Calculated properties

When monoclinic Au2 Bi2 Co1 Cu1 (space group #12) is calculated with PET-OMat-S (machine-learned potential), the compression modulus is 80 GPa.
When Ba5N4 (space group Cmce) is calculated with SevenNet-0+D3(BJ) (machine-learned potential) (remark: doubtful: it relaxed to a cell whose proportions differ from the given one's by over 8%), the shear modulus (VRH average) is 11.71 GPa, the VRH-averaged elastic modulus E is 31.03 GPa, the Poisson's ratio (Voigt–Reuss–Hill average) is 0.325, the longitudinal wave velocity of the polycrystalline aggregate is 2.784 km/s, the transverse wave speed cT in a polycrystalline solid is 1.417 km/s and the Debye temperature (elastic) is 165.0 K.
We ran HSE06 on orthorhombic Cu1 Li7 (space group #65) (remark: doubtful: it relaxed to a cell whose proportions differ from the given one's by over 8%) and found that its near-Fermi-level density of states (DOS, window half-width ≈ 0.2 eV) is 0.363 states/eV per atom.
We ran OFR2 on orthorhombic Ag1 Sc2 Zn1 (space group #51) ((001) biaxial strain, ε = +1.5%) and found that its near-Fermi-level density of states (DOS, window half-width ≈ 0.2 eV) is 0.796 states/eV per atom.